Calculated properties

With optPBE-vdW, we obtain for the Sn(Mg) defect in Mg2LaPt2 (P2/m, #10) (1/12 substitution) (remark: doubtful: it includes the strain energy of another functional's geometry) an energy of substitution of 0.2 eV. With PET-OMat-S (machine-learned potential), we obtain for the Hf(Cu) defect in CuPN2 (I-42d, #122) (1/10 substitution) an energy of substitution of 1.2 eV.